Compound & Space group & System & Theory & Remark & Result \\
\hline
Co(acac)2 adsorbed on Al/Co-terminated CoAl(110) & - & acac: acetylacetonate & optB88-vdW//rev-vdW-DF2 & the same calculation in rev-vdW-DF2 missed its lab check on binding energies; the program warned about an electronic state & harmonic free energy of adsorption at 10 Pa (200 °C) -1.29 eV; harmonic free energy of adsorption at 10 Pa (300 °C) -0.90 eV; harmonic free energy of adsorption at 10 Pa (400 °C) -0.52 eV \\
interstitial H in amorphous In-Ga-Zn-O with an In:Ga:Zn atomic ratio of 10:1:1 & - & 177-atom sample no. 4 & HSE06 (relaxed in HSE06) + transition-state theory with r2SCAN prefactors & a learned potential made the glass; the activation energy is too high, to judge by measurements & log10 of the diffusivity's Arrhenius prefactor in cm²/s (charge +1, 100 to 400 °C) -2.5 \\
slab model of the tetragonal HfO$_2$ (101) surface (P42/nmc, free-standing, 6 cation layers) & - & indexed on a 3.6 × 3.6 × 5.2 Å cell, with 2 H2O taken up on each face, doped with 2 Gd for Hf and 1 O vacancy per 45 Å² cell, dopants in the outermost cation layer at the face with the lower vacuum level before doping & r2SCAN+rVV10 & not checked against measurements; includes the doped film's leaving its phase & mean effective coordination number of Gd 6.65; mean bond length of Gd 2.321 Å; mean Bader charge of Gd 2.13 e; shortest distance from Gd to Gd 3.56 Å; shortest distance from Gd to O vacancy 2.03 Å; mean change in the bond vectors far from the dopants 0.22 Å \\
m-zirconia & - & pair made of an O vacancy and Cl replacing O, charge +2, spin 1/2, on the O site with 3 Zr at a mean 2.09 Å and the O site with 3 Zr at a mean 2.09 Å, about C1 symmetry, nucleus: Zr with 5 O at 2.02 to 2.14 Å and 1 Cl at 2.43 Å, 3.61 Å from the atom with the most spin & HSE06 & hardly checked against measurements for such a metal; the orbital term is left out, and may be large; the isotropic part lacks core polarization & axial ⁹¹Zr hyperfine coupling b (A∥ = a + 2b) -6.59 MHz \\
the reactant complex of the gas-phase protolysis InCl3 + H2O2 → In(OOH)Cl2 + HCl & - & singlet & ωB97X-D3(BJ) & - & entropy at 298 K and 1 bar relative to the separated reactants -143.4 J/(mol K); total Hirshfeld charge on the first reactant's atoms -0.14 e \\
a-Ga-Zn-O (cation ratio Ga:Zn = 1:5) & - & O atom (bonded to 4 Zn; 3.82 Å from the defect) at interstitial H (charge -1; as a hydroxyl; nearest metals Zn at 2.3 Å, Zn at 2.3 Å, Zn at 2.4 Å, Zn at 2.6 Å and Zn at 2.9 Å) & r²SCAN & such values missed their lab check; a learned potential made the glass; it may ionize in a larger cell; metals trap two of the electrons, and in HSE06 such forms are almost never as stable as charge +1; includes a lasting rearrangement of the glass; the sign means little, as η is near 1 & quadrupole coupling C_Q of ¹⁷O -1.68 MHz; field-gradient asymmetry η 0.94 \\
Re ad-cluster of 5 atoms on Pt(111) & - & unreacted with the surface & RPBE & the same calculation in r2SCAN+rVV10 missed its lab check & energy of the heaped or upright form less the flat-lying form -0.59 eV \\
reaction Ru(chd)(CO)2* → Ru(chd)(CO)* + CO* on Ru(0001) & - & chd: 1,3-cyclohexadiene & harmonic transition-state theory on r2SCAN+rVV10//rev-vdW-DF2 & the same calculation in rev-vdW-DF2 missed its lab check on barriers; an adsorbate's ring lies on the surface, and has nearly left its metal & log10 of the backward rate constant in s⁻¹ (300 °C, per site at unit coverages) 6.7 \\
Si occupying one C site near the interface between (1$\bar{1}$00)-oriented 4H-SiC and its SiO$_2$ overlayer & - & 0.2 Å into the amorphous SiO2 from interface 2, at a site bonded to 1 O + 3 Si & HSE06 & one site in one model; this method missed its lab check & isotropic Si-29 hyperfine coupling of the atom with the most spin (charge state -1) -489.8 MHz \\
4H-silicon carbide & - & pair made of F in an interstitial position and Al replacing Si, on the hexagonal site of Si, net spin 0 μB at charge 0 and 1 μB at charge -1, in a metastable form at charge 0 & HSE06 & one charge is never the lowest (negative U); one vibration describes it poorly; such values missed their lab check & Huang Rhys factor (charge 0, from the geometry of charge -1) 55; effective phonon energy (charge 0, along the 0/-1 configuration coordinate) 34 meV; effective phonon energy (charge -1, along the 0/-1 configuration coordinate) 42 meV \\
clean (100) face of silicon with p(2×2)-ordered buckled dimers & - & band of the Si-Cl stretch of Cl bonded to Si (2 modes per cell) at the reacting site after the step HfCl3* → HfCl2* + Cl* (earlier: HfCl4 dissociates at its bond to Cl), 1.2 nm² cell & PBEsol & the product may have lower forms & harmonic wavenumber (intensity-weighted mean) 510 cm-1 \\
amorphous In-Ga-Zn oxide (In:Ga:Zn = 2:1:2) & - & Zn atom (bonded to 4 O; 3.80 Å from the defect) at an O vacancy (charge 0; the missing O was bonded to 2 Ga and 1 Zn; nearest metals Ga at 1.3 Å, Zn at 1.9 Å, Ga at 2.7 Å, Zn at 2.8 Å and In at 3.4 Å) & r²SCAN & such values missed their lab check; a learned potential made the glass; includes a lasting rearrangement of the glass & quadrupole coupling C_Q of ⁶⁷Zn 28.3 MHz; field-gradient asymmetry η 0.76 \\
a-Ga-Zn-O (cation ratio Ga:Zn = 1:2) & - & O atom (bonded to 1 Ga and 3 Zn; 3.61 Å from the defect) at interstitial H (charge +1; as a hydroxyl; nearest metals Zn at 2.4 Å, Zn at 2.5 Å, Ga at 2.6 Å, Zn at 2.7 Å and Ga at 3.4 Å) & HSE06 on r2SCAN geometries & such values missed their lab check; a learned potential made the glass; includes a lasting rearrangement of the glass; the sign means little, as η is near 1 & quadrupole coupling C_Q of ¹⁷O 2.48 MHz \\
nickel monoaluminide & Pm$\bar{3}$m, no. 221 & added Al atom, having taken the site of one Ni, which it pushed off & PBEsol + defect scattering theory & not checked against measurements; a host atom left its site as it relaxed; may depend on the cell's size & residual resistivity in the dilute limit 11.0 μΩ cm per at.% \\
B4 zinc oxide & - & Rh replacing Zn, charge +2, spin 1/2, about Cs symmetry, nucleus: Rh with 5 O at 1.89 to 2.05 Å, part of the defect and with the most spin & DD-PBE0 on HSE06 geometries & - & net spin on the atom (in its Voronoi cell) 0.627 electrons \\
reaction H2* + Cl* → HCl* + H* on Al/Cu-terminated θ-CuAl2(101) & - & - & RPBE//rev-vdW-DF2 & not checked against measurements & reaction energy (each species adsorbed separately) 1.08 eV \\
Al on Si's site near the interface of SiO2 on Si(001) (model 3) & - & 1.6 Å into the amorphous SiO2 from interface 2, at a site bonded to 4 O & TASK & one site in one model; shallow levels aren't counted & stable charge across the gap of Si -1 e \\
Ge_i in amorphous Ni$_{60}$Nb$_{40}$ & - & relaxed from the largest voids, mean over sites & r²SCAN & this method missed its lab check; a learned potential made the glass; single hops understate the barrier to diffusion & barrier of the easiest single hop 1.29 eV \\
gas-phase dissociation of the loosely bound ZrF$_4$(AsH$_3$)⁻ complex into ZrF$_4$⁻ and AsH$_3$ & - & - & ωB97M-V//ωB97X-D3(BJ) & not checked against measurements & dissociation energy at 0 K 0.18 eV \\
β-Ga$_2$O$_3$ (space group C2/m) doped with 3.2×10²¹ cm⁻³ P (8.33% substitution on the Ga sublattice) & - & periodic array of neutral dopants, site beside 4 O, at the undoped r2SCAN lattice, site symmetry m, no spin-orbit coupling & r²SCAN & not checked against measurements; another form is close in energy, and other methods may prefer it; the conduction band edge is ill-defined & shift on doping of the lowest level into which the conduction band edge splits -1.549 eV; spectral weight of the lowest level into which the conduction band edge splits 25 %; shift on doping of the second-lowest level into which the conduction band edge splits 0.510 eV; spectral weight of the second-lowest level into which the conduction band edge splits 68 % \\
c-boron nitride & - & pair made of a N vacancy and Be replacing B, charge -1, spin 1/2, about Cs symmetry, nucleus: B with 3 N at 1.54 to 1.57 Å, with the most spin & r2SCAN on HSE06 geometries & in a test radical the isotropic part was over 25% off the all-electron value & isotropic ¹¹B hyperfine coupling a 334 MHz; axial ¹¹B hyperfine coupling b (A∥ = a + 2b) 38.1 MHz \\
transition state of the gas-phase reaction Ru(C2H5)Cp(CO)2 + Si(OH)(OSiH3)3 → Ru(C2H5)(OH)(CO)2 + Si(OSiH3)3(cyclo[CHCHCHCHCH]) & - & singlet path, step 2 of 2; second reactant: a molecular model of a lone silanol; surface modeled: silica & ωB97X-D3(BJ) & another of the model's groups binds in the highest saddle, which may lie too low & Ru-C distance (bond that the reaction breaks) 2.46 Å; Ru-C Mayer bond order (bond that the reaction breaks) 0.51; Si-O distance (bond that the reaction breaks) 2.66 Å; Si-O Mayer bond order (bond that the reaction breaks) 0.12; Ru-O distance (bond that the reaction forms) 2.07 Å; Ru-O Mayer bond order (bond that the reaction forms) 0.53 \\
amorphous Ga-Zn oxide (Ga:Zn = 5:1) & - & O atom (bonded to 3 Ga; 2.70 Å from the defect) at an O vacancy holding one H (charge +1; as H on metal; the missing O was bonded to 2 Ga and 1 Zn; nearest metals Ga at 2.0 Å, Ga at 2.0 Å, Zn at 2.6 Å, Ga at 3.1 Å and Ga at 3.3 Å) & r²SCAN & such values missed their lab check; a learned potential made the glass & quadrupole coupling C_Q of ¹⁷O 4.78 MHz; field-gradient asymmetry η 0.68 \\
bare hexagonal La$_2$O$_3$(0001) & - & ordered monolayer of the carboxylic acid C11H5F17O2 (R-COOH → RCOO* + H*, R = 1H,1H,2H,2H-perfluorodecyl, H* on a surface anion), 2.49 molecules per nm², 1 per cell & rev-vdW-DF2 & includes a rearrangement of the surface & number of gauche bonds in the tails 0 per cell; mean number of bonds to the surface 4 per molecule; mean bond length from the molecule's O to the surface's La 2.77 Å \\